DFT results

With DFT (r2SCAN), we obtain for Cd₃BeTeS₃ in Amm2, No. 38 (keeping the BeHg₃TeS₃ lattice) a median ħω of optical transitions of 5.798 eV.
In experiments on unstrained ZnTe (zincblende, F-43m), the hole mass is 0.65 m_e. Calculations on ZnTe (zinc telluride) in P6₄22, No. 181 ((101̄0) biaxial strain, ε = -3%) with SG4 yield an orientationally averaged effective hole mass (harmonic average) of 0.101 m_0, a strain-induced change in total energy of 15.78 meV per atom and an average in-plane stress (σ_xx + σ_yy)/2 (tensile > 0) of -3.408 GPa.
Calculations on Y3Co2Sn3 in C2/m (-0.75% biaxial strain in the (001) plane) with DFT (r2SCAN) yield a d_max from Sn to its first coordination shell of 3.468 Å and a relative change in the (001) interplanar spacing of 0.552 %.
With r2SCAN+rVV10, we obtain for the Hf-Pd-Cu compound HfPdCu in I4mm, No. 107 a density of states within about 0.2 eV of the Fermi energy of 0.359 states/eV per atom and an avg. Fermi velocity v_F of 5.342 10⁵ m/s.
With PET-OMat-S (machine-learned potential), we obtain for Li₂Cu₂CrTe₄ (lithium copper chromium telluride) in C2/m, No. 12 a formation energy per atom of -0.39 eV per atom.
Calculations on Zn₃Cd₂S₄Te in R3m, No. 160 with M08-SO yield a computed minimum direct band gap of 2.085 eV and a median ħω of optical transitions of 8.066 eV.
Calculations on WSO₆ in Cmmm, No. 65 with DFT (r2SCAN) (remark: doubtful) yield an orientationally averaged effective hole mass (harmonic average) of 2.509 m_0.
With SevenNet-l3i5 (machine-learned potential), we obtain for the Ir-Co-Ru compound IrCo₃Ru in R3m, No. 160 a formation energy per atom of 0.11 eV per atom.
With DFT (PBEsol), we obtain for the Co-Pt-Ni compound Co₅Pt₂Ni in R3m, No. 160 a formation energy per atom of 0.05 eV per atom.
With HSE12, we obtain for a 2D sheet of Ge₂SeTe a conduction band minimum below the vacuum level of 3.48 eV.
With OFR2, we obtain for MgMoN₂ (magnesium molybdenum nitride) in P6₃/mmc, No. 194 a formation energy per atom of -1.12 eV per atom.
Calculations on FeCdC₂O₆ in R3̄, No. 148 (FM spin arrangement) with r2SCAN+rVV10 yield a cell volume per atom of 10.4 Å³ per atom.
Calculations on CoPd₂PtTe₆ (cobalt palladium platinum telluride) in R3̄, No. 148 (at p = 0.5 GPa) with DFT (r2SCAN) yield a relative change in volume ΔV/V_0 of -0.693 %.
With DFT (PBEsol), we obtain for rhombohedral BiAlO3 in R3c (+2% biaxial strain in the (10-10) plane, other dimensions held) (remark: doubtful: two programs disagree under PBEsol) a strain-induced change in total energy of 7.620 meV per atom.
Calculations on the Hf-Sn compound Hf₂Sn in I4/mmm, No. 139 ((001) biaxial strain, ε = -1.5%) with MN15-L yield an avg. Fermi velocity v_F of 3.421 10⁵ m/s.
Calculations on the Ta-Nb-Ni compound TaNbNi in P4/nmm, No. 129 with DFT (PBEsol) yield a cell volume per atom of 15.2 Å³ per atom.
With MACE-MPA-0 (machine-learned potential), we obtain for NaTbO₂ (sodium terbium oxide) in I4₁/amd, No. 141 a formation energy per atom of -2.91 eV per atom.
Calculations on the Nb-Co-Pt compound NbCo₄Pt in F4̄3m, No. 216 with DFT (r2SCAN) (remark: doubtful) yield a minimum optical phonon frequency ω_min at the Γ point (imaginary modes negative) of 87.40 cm⁻¹.
Calculations on FeBi₃O₇ (iron bismuth oxide) in C222₁, No. 20 with AM05 (remark: not the ground state) yield a formation energy per atom of -1.22 eV per atom.
When HgS (cinnabar, P3121) is measured, the refractive index is 2.854 (at 589 nm). Calculations on HgS (mercury sulfide) in Pnma, No. 62 with HSE06+BSE yield a binding energy E_b of the lowest-energy direct exciton of 0.367 eV and a n at 589 nm including e–h interaction of 2.826.
Calculations on the Ti-Ga compound TiGa₃ in Pm3̄m, No. 221 (keeping the TiAl₃ lattice) with DFT (LDA) yield a density of states within about 0.2 eV of the Fermi energy of 0.580 states/eV per atom and an avg. Fermi velocity v_F of 5.270 10⁵ m/s.
Calculations on a 2D sheet of Pb₂SSe (+0.8% in-plane biaxial strain) with HSEsol yield a computed minimum direct band gap of 1.874 eV.
With LDA (VWN), we obtain for the Fe-Ru-Ni-Cu compound Fe₂RuNi₂Cu in C2, No. 5 (all spins aligned parallel) a density of states within about 0.4 eV of the Fermi energy of 1.140 states/eV per atom, a spin polarization near the Fermi level of -2.58 % and a maximum site-projected spin moment of 2.232 μ_B.
Calculations on MnSrSO₆ in P312, No. 149 with DFT (r2SCAN) yield an electron effective mass m* of 1.32 m_0.